* Cr3Co3B4 [Amm2]: r2SCAN second-order elastic constant C11 256 GPa, second-order elastic constant C12 133 GPa, second-order elastic constant C13 200 GPa, second-order elastic constant C22 438 GPa, second-order elastic constant C23 124 GPa, second-order elastic constant C33 467 GPa
* Fe9ZnGe2 [I4/mmm]: r2SCAN energy width ΔE of the hyperbolic window 0.00 eV, mean imaginary dielectric constant ε₂ due to interband transitions at wavelengths of 800 to 2500 nm 31
* Cs3PaSn2S6 [C2/m]: r2SCAN+rVV10 mean atomic volume 30.1 A^3/atom
* Ce3Ag4Ge4 [Immm]: r2SCAN 4s orbital population per Ge atom (occupied states) 1.4, centre of gravity of the occupied Ge 4s states with respect to the Fermi energy -8.49 eV, 4p orbital population per Ge atom (occupied states) 3.1, centre of gravity of the occupied Ge 4p states with respect to the Fermi energy -2.36 eV